Computed values

| Crystal | Symmetry | System | Functional | Remark | Result |
|---|---|---|---|---|---|
| Lu2Te3 | R-3c | - | MACE-MPA-0 (machine-learned potential) | - | volume 34 Å³/atom |
| HfSSe | P3m1, trigonal | [0001] axis strained uniaxially by -4.5% | LDA | - | strain energy 9.613 meV/atom; tension-positive uniaxial stress -3.063 GPa |
| lithium niobate (LiNbO₃) | C2/m, monoclinic | - | PBE | doubtful: the k-points may have missed a band edge, or a crossing of bands | electron effective mass 2.71 m₀ |
| LiNb₂AgO₆ | R32, rhombohedral | [0001] axis strained uniaxially by +2% | PET-OMat-S (machine-learned potential) | - | strain energy 2.378 meV/atom; tension-positive uniaxial stress 3.251 GPa |
| γ-vanadium dihydride | Fm3̄m, cubic | - | PBEsol | doubtful: the average over energy may be far from the value at the Fermi level itself, and can even change the other way | density of states within about 0.2 eV of the Fermi energy 0.454 states/eV per atom |
| TaSi₇C₈ | R3m, rhombohedral | [0001] axis strained uniaxially by +0.8% | PBE | - | volume 11 Å³/atom |
| indium disilicate (In₂Si₂O₇) | C2/m, monoclinic | [100] axis strained uniaxially by -1.2% | HSE06@PBE | - | calculated lowest direct band-gap energy E_dir 4.705 eV |
| fluorite-type CoSi2 | Fm-3m | - | SevenNet-0 (machine-learned potential) | - | lowest Γ-point phonon frequency excluding acoustic modes (imaginary reported as negative) 214.7 cm-1 |
| In₂GeHfO₇ | Cm, monoclinic | (001) biaxial strain, ε = -1.5% | PBEsol | - | electron effective mass 0.37 m₀ |
| InAl₂As₃ | P3m1, trigonal | - | PET-MAD-S 1.6 (machine-learned potential) | - | volume 25 Å³/atom |
| Fe₃Co₂Pd | P3̄m1, trigonal | - | EAM (force field) | - | lowest Γ-point phonon frequency excluding acoustic modes (imaginary reported as negative) 133.0 cm-1 |
| CsO₃Cl | R3m, rhombohedral | under biaxial strain of +1.5% in the (112̄0) plane, other dimensions fixed | GW (G0W0@PBE) | - | calculated VBM–CBM gap 8.5 eV |